First-principles data

[DFT (r2SCAN)] tetragonal Fe-Ni-Al compound FeNi2Al3 (P4/mmm): magnetic moment per atom = 0.0 μB per atom
[r2SCAN+U] La2MgCrO6 (P-1): magnetic moment per atom = 0.0 μB per atom
[DFT (r2SCAN)] monoclinic Mn-Ni-Pd compound Mn4NiPd5 (C2/m): magnetic moment per atom = 0.0 μB per atom
[r2SCAN+U] Fe4B6O12S (Cm): magnetic moment per atom = 0.0 μB per atom
[DFT (r2SCAN)] monoclinic EuI3O9 (P21/c): magnetic moment per atom = 0.5 μB per atom
[r2SCAN+U] triclinic MgMnV(PO4)2F2 (P-1): magnetic moment per atom = 0.0 μB per atom
[r2SCAN+U+rVV10] monoclinic MnAl2I2Cl6 (C2/m): magnetic moment per atom = 0.0 μB per atom
[r2SCAN+U] monoclinic strontium cobalt niobium oxide Sr3Co2NbO9 (C2): magnetic moment per atom = 0.0 μB per atom
[DFT (r2SCAN)] Li3SrOsN3 (R-3): magnetic moment per atom = 0.0 μB per atom
[DFT (r2SCAN)] orthorhombic Fe-Rh-Pt compound FeRh4Pt5 (Pmmm): magnetic moment per atom = 0.7 μB per atom
[DFT (r2SCAN)] HfTi2Al3 (Cmmm): magnetic moment per atom = 0.0 μB per atom
[DFT (r2SCAN)] orthorhombic Cr-Fe-Rh compound CrFe2Rh5 (Pbam): magnetic moment per atom = 0.7 μB per atom
[r2SCAN+U] CaCrO2Br (C2/m): magnetic moment per atom = 0.0 μB per atom
[DFT (r2SCAN)] orthorhombic Sc-Zr-Co compound ScZrCo (Cmc21): magnetic moment per atom = 0.0 μB per atom
[DFT (r2SCAN)] hexagonal Ba3LaRuIrO9 (P63mc): magnetic moment per atom = 0.0 μB per atom
[DFT (r2SCAN)] cubic vanadium nickel carbide V4Ni2C (Fd-3m): magnetic moment per atom = 0.0 μB per atom